Calculations on cubic Cu (copper) [Fm-3m, No. 225] with PBE yield a DOS near E_F (about ±0.4 eV) of 0.318 states/eV per atom.
Calculations on hexagonal Mn3Sn [P6_3/mmc, No. 194] with PBEsol yield an a-axis lattice constant of 5.366 Å, a c of 4.248 Å, a theoretical density of 8.887 g/cm³, a mean nearest-neighbour distance of 2.494 Å and a minimum atomic pair distance r_min of 2.429 Å.
With PBE, we obtain for orthorhombic ordered PbS0.6Se0.4(0 1 0) [Immm, No. 71] (9.2 Å film) an electron affinity (EA) of 3.63 eV.
Calculations on tetragonal SrFePdGe2(1 0 0) [I-4m2, No. 119] (4.2 Å film) with MACE-MPA-0 (machine-learned potential) yield a specific surface energy of 1.01 J/m².